Calculated properties

| Compound | Space group | System | Theory | Tensile surface stress averaged over directions [N/m] |
|---|---|---|---|---|
| HoOs2Si2 | No. 139 | (103) face, Os termination above Si | DFT-r2SCAN | 0.5 |
| LaPdGa6 | No. 123 | (102) face, Ga termination above Ga and Ga | DFT-r2SCAN | 1.2 |
| β-barium orthotitanate | - | (001) face, Ba termination above O | DFT-r2SCAN | 0.4 |
| ZrTiInN | No. 164 | (10-10) face, In (out of ZrTiIn) termination above ZrTi (out of ZrTiIn) and 2 N | DFT-r2SCAN | 1.6 |
| Ti2Ge3Si | C2221 | (110) surface, ending in half a plane of Ge over half a plane of Ge and 2 Ti | DFT-r2SCAN | 0.8 |
| thallium(I) trithiocarbonate (Tl2CS3) | No. 15 | (110) face, Tl termination above S | r²SCAN+rVV10 | 0.0 |
| ScWN3 | No. 161 | (11-20) face, half a plane of N termination above half a plane of N and N | DFT-r2SCAN | 4.9 |
| LiPrGe2 | No. 62 | (102) face, Pr termination above Pr and Li | DFT-r2SCAN | 0.3 |